DFT results

[r2SCAN+rVV10] orthorhombic SrInBi (Pnma): E_f = -0.72 eV per atom
[HSE06] orthorhombic ZnGaON (Pmc21): E_f = -0.98 eV per atom
[r2SCAN] ScCoRu (Cmcm): E_f = -0.33 eV per atom
[r2SCAN] orthorhombic CaYZn4 (Imm2): E_f = -0.39 eV per atom
[r2SCAN+rVV10] orthorhombic SrBi2Nb2O9 (Cmc21): E_f = -2.55 eV per atom
[r2SCAN] antiperovskite Sc3PbB: E_f = -0.63 eV per atom
[r2SCAN] tetragonal HfPt5P (P4/mmm): E_f = -0.87 eV per atom
[HSEsol] monoclinic Cd2ZnTe3 (Cc): E_f = -0.55 eV per atom